Computed values

a single W atom adsorbed on Ag(110) was studied in transition-state theory on r²SCAN+rVV10 (remark: this method missed its lab check on barriers; the adatom is metastable, as it's lower once it enters or rearranges the surface; the prefactor is assumed, and may be tenfold off), where its rate per path of exchange with a surface atom (25 °C) equals 2.7e+10 s⁻¹ and its rate per path of exchange with a surface atom (100 °C) equals 6.6e+10 s⁻¹.

A Zn atom (bonded to 4 O; 2.09 Å from the defect) at an O vacancy (charge 0; the missing O was bonded to 2 Ga and 1 Zn; nearest metals Ga at 1.2 Å, Ga at 1.6 Å, Zn at 2.1 Å, Zn at 2.8 Å and Ga at 3.2 Å) in a-GaZnO (Ga:Zn = 1:1) was studied in LAK on r²SCAN geometries (remark: such values missed their lab check; a learned potential made the glass), where its quadrupole coupling C_Q of ⁶⁷Zn equals -19.9 MHz.

The point defect Si_Zn in zinc-blende ZnS was studied in DD-RSH-CAM (remark: a charge may not be stable), where its lowest stable charge equals -1 e.

the vapor-phase conversion of NiCl2 into NiH(CH3)Cl2 via CH4 oxidative addition was studied in ωB97M-V//ωB97X-D3(BJ), where its Eckart tunneling factor at the highest transition state (100 °C, triplet path) equals 1, its Eckart tunneling factor at the highest transition state (200 °C, triplet path) equals 1, its Eckart tunneling factor at the highest transition state (300 °C, triplet path) equals 1 and its Eckart tunneling factor at the highest transition state (400 °C, triplet path) equals 1.

A C_O-Si_Ga pair in β-gallium oxide (charge 0, at a 3-fold site of O and a 4-fold site of Ga, C1 symmetry, local vibrational mode: the 2nd highest of 4) was studied in DFT (r2SCAN) (remark: may lie within the host's longitudinal optical band), where its share of the mode's kinetic energy (on the defect's Si) equals 0.29, its share of the mode's kinetic energy (on an O 1.67 Å from the defect's Si, the higher in share of 2 such) equals 0.28, its share of the mode's kinetic energy (on an O 1.67 Å from the defect's Si, the lower in share of 2 such) equals 0.16 and its share of the mode's kinetic energy (on an O 1.69 Å from the defect's Si) equals 0.05.

diffusion of the pair of substitutional W and a vacancy on Al sites along the Σ5 (310)[001] symmetric tilt grain boundary in L12 Al3Sc was studied in DFT (r2SCAN) (remark: not checked against measurements), where its segregation energy from the same defect in bulk Al3Sc (negative if bound) equals -2.57 eV.

Within optB86b-vdW on r²SCAN geometries, interstitial In in Ti3SiC2 (P63/mmc) (remark: not checked against measurements; it pushes an atom of Si off its site) is found to have a solution energy (against bulk In) of 2.08 eV.

A Zn atom (with a share of the trapped electrons; neighbours O at 1.92, 2.06 and 2.15 Å; nearest metal Zn at 2.45 Å; 2.76 Å from the defect) at interstitial H (charge -1; as a hydroxyl; nearest metals Zn at 2.5 Å, Zn at 2.6 Å, Zn at 2.7 Å, Zn at 2.8 Å and Zn at 2.9 Å) in a-GaZnO (Ga:Zn = 1:5) was studied in DFT (r2SCAN) (remark: such values missed their lab check; a learned potential made the glass; metals trap two of the electrons, and in HSE06 such forms are almost never as stable as charge +1; includes a lasting rearrangement of the glass), where its quadrupole coupling C_Q of ⁶⁷Zn equals -26.3 MHz and its field-gradient asymmetry η equals 0.55.

An O atom (bonded to 2 In and 1 Ga; 3.86 Å from the defect) at an O vacancy holding two H (charge 0; as two H on metals; the missing O was bonded to 1 In and 2 Ga; nearest metals Ga at 2.0 Å, Ga at 2.1 Å, In at 2.4 Å, In at 2.9 Å and Ga at 3.6 Å) in a-InGaO (In:Ga = 2:1) was studied in DFT (r2SCAN) (remark: such values missed their lab check; a learned potential made the glass), where its quadrupole coupling C_Q of ¹⁷O equals 5.46 MHz and its field-gradient asymmetry η equals 0.12.

The etch step (*NH)(*O)Si(OH)2 + H2O(g) → (*O)Si(OH)3 + *NH2 (H2O breaking the Si-N back bond, with a neighbouring group of the surface as the proton's relay; once the site has reacted with 1 H2O) on a-Si2N2O with coverages of 1.7 nm⁻² for NH2, 3.4 nm⁻² for OH and 3.4 nm⁻² for NH (at the silicon atom originally bound to oxygen at 1.62, 1.63 and 1.66 Å and to nitrogen at 1.71 Å, with the 1.71 Å bond being cleaved, 1.18 nm² slab model) was studied in r²SCAN+rVV10 (remark: its edge-sharing tetrahedra may be unusually reactive; one patch of a glass that a learned potential made; one site of one small amorphous model; the surface is metastable, as it has a lower form), where its length of the new Si-O bond in the product equals 1.65 Å, its length of the new N-H bond in the product (shorter of two) equals 1.01 Å and its length of the new N-H bond in the product (longer of two) equals 1.01 Å.

Within CCSD(T)//ωB97X-D3(BJ), the gas-phase dissociative ionization e⁻ + LaCl2(NHtBu) → LaCl2⁺ + NHtBu + 2 e⁻ (remark: not checked against measurements) is found to have a thermochemical threshold energy at 0 K of 10.02 eV.

An O atom (in C3H7O; bonded to C, and to Hf of the surface) of the adsorbed product of the step Ti(OiPr)4 → Ti(OiPr)3* + OiPr* on clean monoclinic HfO2(-111) surface (surface concentration Γ = 0.76 nm⁻²) was studied in HSE06 ΔSCF on r²SCAN+rVV10 geometries (remark: its lab check passed, but had no case like this; the product may have lower forms), where its core-level O 1s binding energy (from the vacuum level of the adsorbate-free surface, calibrated to one measured line) equals 535.30 eV and its core-level O 1s binding-energy shift (relative to the substrate's own line) equals -0.18 eV.

Within PBEsol with a finer k-mesh on r²SCAN+rVV10 geometries, the short-circuited Mo(110)/Pca2_1-HfO2(001)/Mo(110) heterostructure (8 cation planes thick, bcc Mo strained to fit the film, abrupt single-domain model, polarization counted from cubic fluorite, with 1/2 O removed for each outermost cation at its top interface) (remark: not checked against measurements) is found to have an energy difference between the polarities (polarized up minus down) of 0.22 J/m².

Within HSE06 on r²SCAN geometries, a Ga atom (bonded to 4 O; 3.96 Å from the defect) at an O vacancy holding one H (charge +1; as H on metal; the missing O was bonded to 4 Zn; nearest metals Zn at 2.0 Å, Zn at 2.0 Å, Zn at 2.9 Å, Zn at 2.9 Å and Zn at 3.3 Å) in amorphous In-Ga-Zn-O (In:Ga:Zn = 1:3:6) (remark: such values missed their lab check; a learned potential made the glass; the sign means little, as η is near 1) is found to have a quadrupole coupling C_Q of ⁷¹Ga of 10.2 MHz.

An N atom (bonded to 2 C and As, and to Cu of the surface) of intact adsorbed As(NMe2)3 on pristine copper (111) substrate (surface concentration Γ = 1.14 nm⁻²) was studied in r²SCAN ΔSCF on r²SCAN+rVV10 geometries (remark: not checked against measurements), where its core-level N 1s binding-energy shift (relative to N bonded to 2 C and As in gaseous As(NMe2)3, after adding the adsorbate-free surface's work function) equals 0.21 eV, its initial-state part of the N 1s shift (relative to N bonded to 2 C and As in gaseous As(NMe2)3, after adding the adsorbate-free surface's work function) equals 2.58 eV and its final-state (screening) part of the N 1s shift (relative to N bonded to 2 C and As in gaseous As(NMe2)3, after adding the adsorbate-free surface's work function) equals -2.37 eV.

Within optB88-vdW//rev-vdW-DF2, SiCl4 on Si-terminated NiSi2(111) with 5.2 preadsorbed CH2CHCH2 per nm² (slab cell with a surface area of 1.15 nm²) (remark: the same calculation in rev-vdW-DF2 missed its lab check on clean surfaces; the surface itself rearranges; the layer has a lower arrangement that the search missed; the search may have missed a lower arrangement of the layer) is found to have an adsorption energy (negative if bound) of -0.55 eV and a change in adsorption energy from the clean surface (positive if weaker) of -0.03 eV.

Within rev-vdW-DF2, an ordered monolayer of the carboxylic acid C7H6O2 (R-COOH → RCOO* + ½ H2, R = phenyl) on pristine (111) facet of Al (4.15 molecules/nm², 2 per cell) is found to have a mean number of bonds to the surface of 2 per molecule and a mean bond length from the molecule's O to the surface's Al of 1.90 Å.

Within DFT (r2SCAN), an O atom (bonded to 2 Ga and 1 Zn; 3.24 Å from the defect) at an O vacancy with one H 3.5 Å away (charge -1; as H on metal; the missing O was bonded to 1 In and 2 Ga; the metals nearest to the vacant site are In at 1.5 Å, Ga at 1.7 Å, In at 2.6 Å, Ga at 2.9 Å and Ga at 3.2 Å) in amorphous In-Ga-Zn oxide (In:Ga:Zn = 1:2:1) (remark: such values missed their lab check; a learned potential made the glass; metals trap two of the electrons, and in HSE06 such forms are almost never as stable as charge +1) is found to have a quadrupole coupling C_Q of ¹⁷O of 3.86 MHz and a field-gradient asymmetry η of 0.88.

The O atom (of those within 4 Å) whose 1s level changes most at an O vacancy (charge 0) in amorphous In-Ga-Zn-O (In:Ga:Zn = 2:3:1) was studied in LAK ΔSCF on r²SCAN geometries (remark: not checked against measurements; a learned potential made the glass; some sites may ionize in a larger cell; some sites include a lasting rearrangement of the glass), where its core-level O 1s binding-energy shift (relative to its element's mean in the defect-free film, mean over 32 sites) equals -0.16 eV, its core-level O 1s binding-energy shift (relative to its element's mean in the defect-free film, lowest of 32 sites) equals -1.08 eV, its core-level O 1s binding-energy shift (relative to its element's mean in the defect-free film, highest of 32 sites) equals 1.27 eV, its scatter (1σ) of the core-level O 1s binding-energy shift (over 32 sites) equals 0.55 eV, its core-level O 1s binding-energy shift (relative to its element's mean in the defect-free film, mean over the 6 sites where it's bonded to 2 In and 1 Ga) equals -0.56 eV and its core-level O 1s binding-energy shift (relative to its element's mean in the defect-free film, mean over the 3 sites where it's bonded to 2 In, 1 Ga and 1 Zn) equals 0.06 eV.

An O atom (bonded to 1 In, 1 Ga and 1 Zn; 3.47 Å from the defect) at an O vacancy (charge +2; the missing O was bonded to 2 In and 2 Ga; nearest metals In at 2.2 Å, Ga at 2.3 Å, Ga at 2.4 Å, In at 2.7 Å and Ga at 3.3 Å) in amorphous InGaZnO4 was studied in LAK on r²SCAN geometries (remark: such values missed their lab check; a learned potential made the glass; the sign means little, as η is near 1), where its quadrupole coupling C_Q of ¹⁷O equals 4.11 MHz.

H substituted for one Ti atom 2.2 Å below the TiN(100) surface (vacancy formation included, H at the side of the vacancy) was studied in rev-vdW-DF2, where its height of H above the clean surface's top atoms equals -1.06 Å, its displacement of H from the lattice site equals 1.14 Å, its distance from H to the nearest N equals 1.05 Å, its Bader charge of H equals 0.42 e and its largest displacement of a host atom equals 0.06 Å.

Within r²SCAN ΔSCF on HSE06 geometries, an N atom (bonded to 4 Ga at 1.90 to 1.95 Å; 3.2 Å from the defect's centre; 1.7 Å into the GaN from the interface at the Ga face (0001) of GaN) at an N vacancy with added O (charge +1; 1.5 Å into the GaN from the interface at the Ga face (0001) of GaN) in a stack of Al2O3 on (0001)-oriented GaN (remark: atoms' shifts narrowly missed their lab check; one small model of the interface; the glass has partly ordered) is found to have a core-level N 1s binding-energy shift (relative to the mean line inside the GaN without the defect) of 0.43 eV.

A Na_Mg-Ti_Mg pair in rock-salt magnesium oxide (charge -1, spin 1, about C2v symmetry, nucleus: O with 6 Mg at 2.08 to 2.13 Å, 4.72 Å from the atom with the most spin, mean of 4 alike) was studied in PBEsol on HSE06 geometries, where its isotropic ¹⁷O hyperfine coupling a equals -0.93 MHz, its axial ¹⁷O hyperfine coupling b (A∥ = a + 2b) equals -0.12 MHz, its quadrupole coupling eQVzz/h of ¹⁷O equals 0.22 MHz and its net spin on the atom (in its Voronoi cell) equals 0.001 electrons.

Within RPBE//r²SCAN+rVV10, the reaction Co* + 2 Cl* + 2 Hdmae(g) → Co vacancy + Co(dmae)2(g) + 2 HCl(g) (dmae = 2-dimethylaminoethoxide) at a top Co atom (originally bonded to 5 Cl) on (10-14) facet of CoCl2 (1.49 nm² slab cell) (remark: r2SCAN+rVV10 missed its lab check on which materials etch) is found to have an overall reaction energy per atom removed of 1.24 eV.

Within RPBE//rev-vdW-DF2, the reaction Si3H8* → SiH3SiHSiH3* + H* on Si-terminated NbSi2(10-12) precovered with 16.3 F per nm² (1.53 nm² cell) (remark: the layer has a lower arrangement that the search missed; the surface itself rearranges; counts from the reactant's rearranged layer; may include a further rebuilding of the surface) is found to have an energy of the transition state relative to the gas-phase reactant of 1.82 eV.

RuF5 + HBr → RuBrF4 + HF (gas-phase protonolysis) was studied in CCSD(T)//ωB97X-D3(BJ) (remark: the same calculation in ωB97M-V missed its lab check on activation energies; its basis overbinds saddles with such heavy atoms, so the barrier is probably too low), where its activation enthalpy at 298 K (from separated reactants, quartet path) equals -62.5 kJ/mol.

Within DFT (r2SCAN), Ga on Hf's site next to a vacancy of O in HfZrO4 (Pc) (polar orthorhombic phase, Hf and Zr in alternate (001) planes, charge -3, on the O site with 2 Hf at 2.04 to 2.14 Å and 1 Zr at 2.17 Å) (remark: such values missed their lab check, which had only other elements) is found to have an initial-state Zr 3d binding-energy shift from the perfect crystal (one atom 3.0 Å from the defect's centre) of -0.57 eV, an initial-state Zr 3d binding-energy shift from the perfect crystal (one atom 3.2 Å from the defect's centre) of -1.12 eV and an initial-state Zr 3d binding-energy shift from the perfect crystal (one atom 3.9 Å from the defect's centre) of -0.63 eV.

Within r²SCAN on r²SCAN+rVV10 geometries, a surface Ru atom (bonded to 9 Ru, and to O and C of the adsorbate; 1.2 Å below the adsorbate-free surface's top heavy atom; one of 3 alike) beside intact adsorbed Cr(CO)6 on Ru(0001) surface with a 1/4 ML p(2×2) oxygen adlayer in hcp hollow sites (surface concentration Γ = 0.99 nm⁻²) (remark: at best metastable, as a reacted form is lower) is found to have a Bader charge of Ru (ground state) of 0.20 e and a Bader charge of Ru (with the core hole, counting its charge) of -0.12 e.

Within HSE06 ΔSCF on r²SCAN+rVV10 geometries, a C atom (bonded to H, O and 2 C) of intact adsorbed AlMe2(OiPr) on clean GaN(10-10) slab (surface concentration Γ = 1.01 nm⁻²) (remark: its lab check passed, but had no case like this; at best metastable, as a reacted form is lower) is found to have a core-level C 1s binding energy (from the vacuum level of the adsorbate-free surface, calibrated to one measured line) of 291.39 eV.

Br_i migration in VSi2 (vanadium disilicide) (No. 180) (kick-out configuration with Br in place of Si at the energy minimum, taken at the highest saddle for 3D migration, with 2 V and 6 Si around Br and host Si away from the lattice positions) was studied in DFT (r2SCAN), where its vibrational energy ħω of Br in the fixed host (lower of two modes across the path) equals 30 meV and its vibrational energy ħω of Br in the fixed host (higher of two modes across the path) equals 39 meV.

Within HSE06 ΔSCF on r²SCAN+rVV10 geometries, a C atom (in C5H5F3O2; bonded to 2 C and O) of reacted trifluoroacetylacetone (enol) (turned into C6H8F3O2 (with CH3 from the slab, on Si)) on TMS-functionalized α-cristobalite SiO2(101) with 2.4 O-TMS and 2.4 OH per nm² (surface concentration Γ = 0.61 nm⁻²) (remark: its lab check passed, but had no case like this; one of several forms of this termination; other products may be lower) is found to have a core-level C 1s binding energy (from the vacuum level of the adsorbate-free surface, calibrated to one measured line) of 291.45 eV.

Within RPBE//rev-vdW-DF2, the loss of one H atom from adsorbed H2O to the Mo(321) surface, leaving OH* and H*, at an iodine precoverage of 6.3 atoms per nm² (slab cell with a surface area of 1.11 nm²) (remark: any barrier to entering the layer is left out) is found to have an energy of the transition state relative to the gas-phase reactant of 0.42 eV.